First-principles data

InGaZnO₄ (amorphous, quench rate = 3 K/ps), Ga atom (bonded to 5 O; 3.64 Å from the defect) at interstitial H (charge +1; as a hydroxyl; nearest metals Ga at 2.4 Å, Zn at 2.5 Å, In at 2.9 Å, Zn at 3.0 Å and Ga at 3.3 Å)
functional: LAK on r2SCAN geometries
remark: such values missed their lab check; a learned potential made the glass; the sign means little, as η is near 1
quadrupole coupling C_Q of ⁷¹Ga: -17.0 MHz

a-InGaO (In:Ga = 2:1), Ga atom (with a share of the trapped electrons; neighbours O at 1.86, 1.88 and 1.89 Å; nearest metal In at 2.86 Å; 1.56 Å from the defect) at an O vacancy (charge 0; the missing O was bonded to 2 In and 1 Ga; nearest metals Ga at 1.6 Å, In at 1.9 Å, In at 2.6 Å, Ga at 3.1 Å and In at 3.6 Å)
functional: HSE06 on r2SCAN geometries
remark: such values missed their lab check; a learned potential made the glass
quadrupole coupling C_Q of ⁷¹Ga: -9.3 MHz
field-gradient asymmetry η: 0.20

a-InGaO (In:Ga = 1:2), Ga atom (bonded to 5 O; 2.59 Å from the defect) at an O vacancy holding one H (charge -1; as H on metal; the missing O was bonded to 2 Ga; nearest metals Ga at 1.4 Å, Ga at 1.7 Å, Ga at 2.6 Å, In at 2.9 Å and In at 3.5 Å)
functional: LAK on r2SCAN geometries
remark: such values missed their lab check; a learned potential made the glass; metals trap two of the electrons, and in HSE06 such forms are almost never as stable as charge +1
quadrupole coupling C_Q of ⁷¹Ga: 19.2 MHz

a-InGaO (In:Ga = 1:5), Ga atom (bonded to 5 O; 2.48 Å from the defect) at an O vacancy (charge +2; the missing O was bonded to 3 Ga; nearest metals Ga at 1.8 Å, Ga at 2.0 Å, Ga at 2.3 Å, Ga at 2.5 Å and Ga at 3.2 Å)
functional: r2SCAN
remark: such values missed their lab check; a learned potential made the glass; includes a lasting rearrangement of the glass
quadrupole coupling C_Q of ⁷¹Ga: 22.5 MHz
field-gradient asymmetry η: 0.28

amorphous Ga-Zn oxide (Ga:Zn = 5:1), Ga atom (bonded to 4 O; 3.43 Å from the defect) at an O vacancy holding one H (charge -1; as H on metal; the missing O was bonded to 2 Ga and 1 Zn; nearest metals Ga at 1.6 Å, Ga at 1.6 Å, Zn at 2.3 Å, Ga at 2.9 Å and Ga at 3.1 Å)
functional: LAK on r2SCAN geometries
remark: such values missed their lab check; a learned potential made the glass; metals trap two of the electrons; the sign means little, as η is near 1
quadrupole coupling C_Q of ⁷¹Ga: 11.6 MHz

a-InGaZnO (In:Ga:Zn = 2:3:1), Ga atom (bonded to 4 O at 1.79 to 1.89 Å), no defects, quench #8
functional: r2SCAN with semicore states
remark: such values missed their lab check; a learned potential made the glass
quadrupole coupling C_Q of ⁷¹Ga: 17.6 MHz

amorphous Ga2O3, Ga atom (neighbours O at 1.82, 1.85, 1.88 and 1.97 Å; nearest metal Ga at 2.82 Å; 2.32 Å from the defect) at an O vacancy (charge +2; the missing O was bonded to 4 Ga; nearest metals Ga at 2.1 Å, Ga at 2.1 Å, Ga at 2.3 Å, Ga at 2.4 Å and Ga at 3.1 Å)
functional: r2SCAN
remark: such values missed their lab check; a learned potential made the glass
quadrupole coupling C_Q of ⁷¹Ga: 40.2 MHz
field-gradient asymmetry η: 0.55

a-InGaZnO (In:Ga:Zn = 1:2:1), Ga atom (bonded to 4 O; to 5 O without the defect; 2.31 Å from the defect) at an O vacancy with one H 2.4 Å away (charge -1; as H on metal; the missing O was bonded to 3 Ga; the metals nearest to the vacant site are Ga at 1.4 Å, Zn at 2.0 Å, Ga at 2.3 Å, Zn at 3.0 Å and Ga at 3.2 Å)
functional: HSE06 on r2SCAN geometries
remark: such values missed their lab check; a learned potential made the glass; metals trap two of the electrons, and in HSE06 such forms are almost never as stable as charge +1
quadrupole coupling C_Q of ⁷¹Ga: -28.9 MHz

a-GaZnO (Ga:Zn = 2:1), Ga atom (bonded to 4 O at 1.83 to 1.89 Å) (the higher in coupling of 2 such), no defects, quench #6
functional: LAK on r2SCAN geometries
remark: such values missed their lab check; a learned potential made the glass
quadrupole coupling C_Q of ⁷¹Ga: 12.0 MHz

a-InGaO (In:Ga = 1:1), Ga atom (with a share of the trapped electrons; neighbours O at 1.86, 1.88 and 2.13 Å; nearest metal Ga at 2.58 Å; 1.56 Å from the defect) at an O vacancy holding one H (charge -1; as H on metal; the missing O was bonded to 1 In and 2 Ga; nearest metals Ga at 1.6 Å, Ga at 1.6 Å, In at 2.3 Å, In at 3.4 Å and Ga at 3.6 Å)
functional: LAK on r2SCAN geometries
remark: such values missed their lab check; a learned potential made the glass; metals trap two of the electrons, and in HSE06 such forms are almost never as stable as charge +1
quadrupole coupling C_Q of ⁷¹Ga: 36.0 MHz
field-gradient asymmetry η: 0.51

amorphous Ga-Zn oxide (Ga:Zn = 1:2), Ga atom (bonded to 4 O; 3.44 Å from the defect) at interstitial H (charge -1; as a hydroxyl; nearest metals Zn at 2.4 Å, Zn at 2.5 Å, Zn at 2.6 Å, Zn at 2.6 Å and Ga at 3.2 Å)
functional: LAK on r2SCAN geometries
remark: such values missed their lab check; a learned potential made the glass; metals trap two of the electrons, and in HSE06 such forms are almost never as stable as charge +1; includes a lasting rearrangement of the glass
quadrupole coupling C_Q of ⁷¹Ga: 19.1 MHz

a-InGaZnO (In:Ga:Zn = 1:3:6), Ga atom (bonded to 4 O; to 5 O without the defect; 2.38 Å from the defect) at an O vacancy holding one H (charge +1; as H on metal; the missing O was bonded to 1 In, 1 Ga and 2 Zn; nearest metals Zn at 1.9 Å, Zn at 2.0 Å, Ga at 2.4 Å, In at 2.4 Å and Zn at 2.9 Å)
functional: LAK on r2SCAN geometries
remark: such values missed their lab check; a learned potential made the glass
quadrupole coupling C_Q of ⁷¹Ga: 29.6 MHz